DFT results

tetragonal LuZrGe in P4/nmm by r²SCAN → room-temperature resistivity 44.3 μΩ·cm
CrVO4-type InPO₄ by r²SCAN → ΔHf -2.25 eV atom⁻¹
tetragonal BePbZn₂S₄ in I4̄2m, keeping the BeHgZn₂S₄ lattice by B3LYP+SOC → theoretical band-gap energy 1.86 eV
tetragonal ordered Ta₀.₅Nb₀.₅Ru₂Co in I4/mmm by r²SCAN → V/N 13.6 Å³/atom
tetragonal RbAlTe₂ in I4/mcm by PET-MAD-S 1.6 (machine-learned potential) → ΔHf -0.99 eV atom⁻¹
cubic NbOsP in F4̄3m by PET-OMat-S (machine-learned potential) → longitudinal sound velocity vl (polycrystalline) 5.453 km s⁻¹, transverse elastic wave velocity in the polycrystal 2.626 km s⁻¹, θD^el 340.1 K
Ba2NF in R-3m by PET-OMAD-S (machine-learned potential) → V/N 22.5 Å³/atom
Hf2TaNbGe2 in Immm by HSE06 (remark: without LO-TO splitting) → maximum zone-center phonon frequency (no LO-TO splitting) 282 cm^-1
cubic SnPd₂Cu in Fm3̄m by LDA → ΔHf -0.41 eV atom⁻¹
rhombohedral SnBi₂Se₂Te₂ in R3m by r²SCAN+rVV10 (remark: without LO-TO splitting) → maximum zone-center phonon frequency (no LO-TO splitting) 170 cm^-1
Heusler HfPd₂Sn by HSE06 (remark: without LO-TO splitting) → maximum zone-center phonon frequency (no LO-TO splitting) 145 cm^-1
monoclinic InAl₂Se₃ in C2/m by r²SCAN+D4 (remark: doubtful: it includes the strain energy of another functional's geometry) → ΔHf -0.75 eV atom⁻¹
InAlP2 in P-4m2 by HSE06 → wavenumber of the lowest-lying optical phonon at the Brillouin zone centre (negative if imaginary) 65.52 cm^-1
triclinic SrCu₂SiSSe₃ in P1 by GGA-PBEsol (remark: without LO-TO splitting) → maximum zone-center phonon frequency (no LO-TO splitting) 462 cm^-1
monoclinic SbN₂Se₂ in C2/m by HSE06+D3(BJ) → electronic density of states near the Fermi level (within about 0.4 eV) 0.265 states/eV per atom
monoclinic NaGaAs in C2/m by B3LYP → theoretical band-gap energy 0.94 eV
cubic Ba₂OsH₆ in Fm3̄m by r²SCAN+D3(BJ)-ATM → average high-frequency dielectric constant 4.177, mean long-wavelength refractive index 2.044, Δn (ne − no) 0.000
orthorhombic Na₂Ag₂TiS₄ in C222 by PET-MAD-S 1.6 (machine-learned potential) → V/N 24.0 Å³/atom
beta-cristobalite SiO₂ in I4̄2d, under +3% shear between [110] and [001] by G0W0+BSE → Eb (lowest direct exciton) 1.379 eV, n(589 nm) with excitonic effects 1.501; vs expt.: unstrained SiO2 (quartz, P3121): refractive index = 1.544 (optical frequencies); unstrained SiO2 (α-quartz, P3121): exciton binding energy = 0.6 eV (single crystal, approximate, absorption edge minus first exciton peak)
cubic BaSrCrTaO₆ in F4̄3m by SevenNet-l3i5 (machine-learned potential) (remark: not the ground state) → K0 157 GPa
tetragonal Ag₂CdSe₄ in I4₁/a by rMS-RPBEl → ΔHf 0.01 eV atom⁻¹
orthorhombic Ru₄PtNi in Cmmm by r²SCAN → K0 289 GPa
cubic ordered In₀.₂₅Al₀.₇₅As in P4̄3m, -0.8% [001] uniaxial strain by optB88-vdW → theoretical band-gap energy 1.48 eV
C38-type MnAlGe, +1% [001] uniaxial strain by r²SCAN+rVV10 → magnetic moment per atom 0.79 Bohr magnetons per atom; vs expt.: unstrained MnAlGe (Cu2Sb type, P4/nmm): saturation moment per atom = 0.567 μB (spontaneous moment)